Formula & System & Functional & Remark & Result \\
\hline
clean W(110) & reaction MoF6 → MoF5* + F* at a full inhibitor layer of aniline (bound by aniline → C6H6N* + ½ H2; 2.7 per nm²), less one molecule per cell,, supercell area 1.48 nm², p$_{gas}$ = 10 Pa & transition-state theory on r²SCAN+rVV10 & not checked against measurements; an unconfirmed saddle; with estimated vibrations & Arrhenius activation energy E$_a$ with the adsorbed state as initial state, T = 400 °C 0.13 eV; log10 of the prefactor of the reaction from the adsorbed state in s⁻¹ at 400 °C 13.2; common logarithm of the forward reaction rate coefficient (per second, from the adsorbed state) at 400 °C 12.2; log10 of the reverse rate constant in s⁻¹ at 400 °C 12.1; log10 of forward reaction events per site per second at 400 °C, disregarding the reverse reaction 4.1 \\
dried amorphous SiO2, with strained, exposed Si and 1.4 free OH per nm² & reaction O-H* + Hf(MeCp)2Me(OMe) → O-Hf(MeCp)2(OMe)* + CH4 (Hf(MeCp)2Me(OMe) = methoxo(methyl)bis(methylcyclopentadienyl)hafnium), 1.45 nm² cell & rev-vdW-DF2//r²SCAN+rVV10 & not checked against measurements; one patch of a glass that a learned potential made; the slab has a lower form & ΔE, separated reactants → adsorbed products -2.49 eV; reaction energy from the separated reactants to the separated products -2.39 eV; reaction energy including product desorption, relative to the separated reactants, with the surface annealed -2.54 eV; gaseous product desorption energy 0.11 eV \\
bare Ru(0001) & reaction Ru(tmm)(CO)3 → C7H5O3Ru* + H* (by C-H scission; Ru(tmm)(CO)3 = tricarbonyl(trimethylenemethane)ruthenium) at a full inhibitor layer of butyltrihydroxysilane (bound by Si(nBu)(OH)3 → SiC4H11O3* + ½ H2; 5.1 per nm²), less one molecule per cell,, 1.57 nm² cell & r²SCAN+rVV10 & not checked against measurements; an unconfirmed saddle; the reference layer relaxed to a lower form & transition-state level, with the zero of energy at the separated reactants 0.65 eV; ΔE‡ (from the adsorbed state) 1.20 eV; transition-state energy difference between the inhibited and uninhibited surfaces (inhibited − uninhibited, each at its best site) 4.28 eV \\
clean TiN(100) surface & reaction LaCp3 → C15H14La* + H* (by C-H scission, on the surface's metal atoms; LaCp3 = tris(cyclopentadienyl)lanthanum) at a full inhibitor layer of butanethiol (bound by BuSH → C4H9S* + ½ H2; 5.6 per nm²), less one molecule per cell,, supercell area of 1.78 nm² & rev-vdW-DF2//r²SCAN+rVV10 & not checked against measurements; from a constrained structure, not a true saddle; the inhibitors move aside, over an unknown barrier; the reference layer relaxed to a lower form & transition-state level, with the zero of energy at the separated reactants 2.89 eV; ΔE‡ (from the adsorbed state) 3.63 eV; transition-state energy difference between the inhibited and uninhibited surfaces (inhibited − uninhibited, each at its best site) 2.69 eV \\
clean Cu(111) & reaction Ru(tmm)(CO)3 → Ru(CO)3* + tmm* (Ru(tmm)(CO)3 = tricarbonyl(trimethylenemethane)ruthenium) at a full inhibitor layer of 2,2,6,6-tetramethyl-3,5-heptanedione (enol) (bound by Hthd → C11H19O2* + ½ H2; 1.3 per nm²), supercell area 1.48 nm², p$_{gas}$ = 10 Pa & transition-state theory on optB88-vdW//r²SCAN+rVV10 & not checked against measurements; a higher saddle may lie on the way; from a constrained structure, not a true saddle; the inhibitors move aside, over an unknown barrier; the product can fall back, so it assumes a further step that takes 1 s; the top may be a constrained point on the way into the layer; with estimated vibrations & log10 of the net rate per site in s⁻¹ at 150 °C, ignoring competing reactions -4.2; log10 of the net rate per site in s⁻¹ at 250 °C, ignoring competing reactions -5.4 \\
amorphous HfO$_2$ surface with an OH density of 6.7 nm⁻² & MoCl5 adsorbed on a full inhibitor layer of trimethoxy(propyl)silane (bound by Si(nPr)(OMe)3 + H* → SiC5H13O2* + CH4O; 2.5 per nm²), supercell area of 1.19 nm² & HSE06-D3(BJ)//r²SCAN+rVV10 & not checked against measurements; its electronic state is in doubt; one patch of a glass that a learned potential made & energy change on adsorption of the intact molecule (negative if bound) -0.58 eV \\
bare cubic TaN(100), distorted & reaction [C5H4N]* + HfCl4 → Cl* + [C5H4N]HfCl3* at a full inhibitor layer of pyridine (bound by pyridine → C5H4N* + ½ H2; 5.2 per nm²), supercell area 1.54 nm², p$_{gas}$ = 10 Pa & transition-state theory on rev-vdW-DF2//r²SCAN+rVV10 & not checked against measurements; from a constrained structure, not a true saddle; its electronic state is in doubt; the final products' energy is unknown; the ideal slab's distortion is peculiar to this cell; the reference layer relaxed to a lower form; with estimated vibrations & log10 of the net rate per site in s⁻¹ at 150 °C, ignoring competing reactions -48.9; log10 of the net rate per site in s⁻¹ at 250 °C, ignoring competing reactions -39.8; log10 of the net rate per site in s⁻¹ at 350 °C, ignoring competing reactions -33.5 \\
bare CoSi2(111), ending in a Si-Co-Si trilayer & tetrakis(dimethylamido)hafnium adsorbed on a full inhibitor layer of (dimethylamino)trimethylsilane (bound by SiMe3(NMe2) → SiC5H14N* + H*; 2.7 per nm²), less one molecule per cell,, 1.10 nm² cell, gas at 10 Pa & transition-state theory on r²SCAN+rVV10 & not checked against measurements; with estimated vibrations & log10 of the equilibrium fractional coverage of the molecular (non-dissociated) precursor state at 250 °C, ignoring its reactions -4.8 \\
amorphous Al$_2$O$_3$ surface with an OH density of 7.2 nm⁻² & reaction [C2H5S2]* + MoCl5 → Cl* + [C2H5S2]MoCl4 at a full inhibitor layer of 1,2-ethanedithiol (bound by ethanedithiol + OH* → C2H5S2* + H2O; 2.7 per nm²), supercell area 1.11 nm², p$_{gas}$ = 10 Pa & transition-state theory on rev-vdW-DF2//r²SCAN+rVV10 & not checked against measurements; an unconfirmed saddle; one patch of a glass that a learned potential made; the slab has a lower form; with estimated vibrations & Arrhenius activation energy E$_a$ with the adsorbed state as initial state, T = 400 °C 0.29 eV; common logarithm of the forward reaction rate coefficient (per second, from the adsorbed state) at 400 °C 11.0; log10 of the reverse rate constant in s⁻¹ at 400 °C 8.5; lg of the reactive collision probability at the surface at 400 °C 0.0 \\
amorphous WO3 with 4.1 OH per nm² (a model of tungsten's native oxide), carrying the product of O-H* + MoCp2H2 → O-MoH2(C5H5)* + CpH & reaction MoH2(C5H5)* + H2 → MoH3* + CpH, 1.46 nm² cell & optB88-vdW//r²SCAN+rVV10 & not checked against measurements; one patch of a glass that a learned potential made & reaction energy from the separated reactants to the separated products 1.67 eV \\
clean Mo(110) & reaction HfCp2Me2 → Hf(C5H5)2Me* + Me* (HfCp2Me2 = bis(cyclopentadienyl)dimethylhafnium), supercell area of 1.12 nm² & r²SCAN+rVV10 & other bonds change too & Hf–C separation at the saddle point for the bond that breaks 2.72 Å; lower bound on ν$_{imag}$ of the transition state 43 cm-1 \\